{"compound": "MgCu2SnSe4", "space_group": "I-42m", "system": "Sb substituting for Sn, 1 in 4", "method": "rev-vdW-DF2+U", "calculated E_gap (HOMO-LUMO) [eV]": 0.000}
{"compound": "Ti3Ga2N", "space_group": "P4132", "method": "DFT-PBEsol", "density of states within about 0.4 eV of the Fermi energy [states/eV per atom]": 0.692}
{"compound": "Li2MgZrS4", "space_group": "P2/m", "method": "DFT-PBEsol", "v_t (polycrystal) [km s⁻¹]": 3.466, "θ_D from elastic constants [K]": 441.6}
{"compound": "SrZnSb2", "space_group": "I4/mmm", "system": "(100) surface, 10.9 Å film", "method": "HISS", "work function Φ [eV]": 4.12}